Calculated properties

r²SCAN+rVV10 predicts that La5As4Se [Immm] has a band centre from the Fermi level (filled shells, As 4p) of -2.30 eV, an electrons per atom (filled shells, Se 4p) of 4.5 and a band centre from the Fermi level (filled shells, Se 4p) of -4.05 eV.
r²SCAN+rVV10 gives C20H28N8Na2NiO6 [P-1, #2] a field gradient Vzz (Na) of 1.19 ×10²¹ V/m², a field gradient's asymmetry (Na) of 0.74, a quadrupole coupling size (Na) of 2.99 MHz, a highest NQR line (Na) of 1.63 MHz, a field gradient Vzz (Ni) of 2.46 ×10²¹ V/m² and a field gradient's asymmetry (Ni) of 0.36.
r2SCAN gives ThSiSe [I4/mmm] a states at the Fermi level per eV per atom of its element (Th 6d) of 0.11, a states at the Fermi level per eV per atom of its element (Th 5f) of 0.096, a states at the Fermi level per eV per atom of its element (Si 3p) of 0.14 and a states at the Fermi level per eV per atom of its element (Se 4p) of 0.022.
r2SCAN predicts that CaLaRh4In2 [P-6m2] has a permittivity at 633 nm (ε1) of -3.9 and a permittivity at 633 nm (ε2) of 20.
r2SCAN predicts that Hf4PtRh5 [C2/m, #12] has an absorption of a small sphere in water (400 to 700 nm) of 12 μm²/μm³ and an absorption of a small sphere in water (700 to 1350 nm) of 4.5 μm²/μm³.
r2SCAN predicts that IrO5Rb4 [I4, #79] has a cohesive energy with spin-orbit coupling of 3.66 eV/atom.
r²SCAN+U predicts that strontium iron niobate [I4/m, #87] has an electron density of states mass of 6.5 m_e, an effective density of conduction states at 300 K of 4.2e+20 per cm³, a distance to the next conduction band of its spin of 0.01 eV, a hole mass of 2.6 m_e, a hole density of states mass of 7.0 m_e and an effective density of valence states at 300 K of 4.6e+20 per cm³.
r2SCAN predicts that Ca3Pd4Bi2 [C2/m] has a reflectance (450 nm) of 41 %, a reflectance (550 nm) of 50 %, a reflectance (633 nm) of 53 % and a reflectance (650 nm) of 53 %.
r²SCAN+U gives O6ScV2Zr [P1, #1] an electrons per atom (filled shells, O 2p) of 5.0 and a band centre from the valence band top (filled shells, O 2p) of -4.91 eV.
r2SCAN gives Ni6SbSn [Pmm2, #25] a mean Bader basin volume (Ni) of 11.4 Å³, a mean Bader basin volume (Sn) of 15.1 Å³ and a mean Bader basin volume (Sb) of 16.4 Å³.
r²SCAN shifted to the HSE06 gap predicts that AuO2Sc [P63/mmc, #194] has a refractive index at long wavelengths of 2.48, an electronic permittivity of 6.17, a refractive index at 589 nm of 2.67, a birefringence at long wavelengths of 0.250, a birefringence at 589 nm of 0.386 and a Abbe number of 8.7.
r²SCAN+rVV10 gives SnTeY [P4/nmm, #129] a states at Fermi level with spin-orbit coupling of 0.47 per eV per atom.